Simulation summary

reaction Mo(CH2CHCH2)Cp(CO)2* → Mo(cyclo[CCHCHCHCH])(CH2CHCH2)(CO)2* + H* on Mo(110) precovered with 11.4 O per nm², surface cell area 1.75 nm²
functional: rev-vdW-DF2
remark: the layer has a lower arrangement that the search missed; the layer rearranges into a higher form than its reference, and a lower one may exist
breaking C-H bond distance at the TS: 1.49 Å
imaginary frequency of the transition state (magnitude, rigid slab): 560 1/cm
q_Bader(ads) at the TS: -1.61 e
ZPE difference between transition state and initial state: -0.14 eV

CH₃CH(CH₃)OH(ad) → CH₃CH(CH₂)OH(ad) + H(ad) on EtCp/Ir(111) (EtCp precoverage 1.9 × 10¹⁴ cm⁻²), surface cell area 1.61 nm²
functional: rev-vdW-DF2
breaking C-H bond distance at the TS: 1.47 Å
imaginary frequency of the transition state (magnitude, rigid slab): 843 1/cm
q_Bader(ads) at the TS: 0.01 e
ZPE difference between transition state and initial state: -0.14 eV

the reaction CH3CH(CH3)OH* → CH3CH(CH2)OH* + H* on Ru(0001) precovered with 9.8 O per nm², 1.02 nm² cell
functional: rev-vdW-DF2
remark: the barrier may be too high, as the path starts above the reactants' lowest state
breaking C-H bond distance at the TS: 1.60 Å
imaginary frequency of the transition state (magnitude, rigid slab): 709 1/cm
q_Bader(ads) at the TS: -0.01 e
ZPE difference between transition state and initial state: -0.13 eV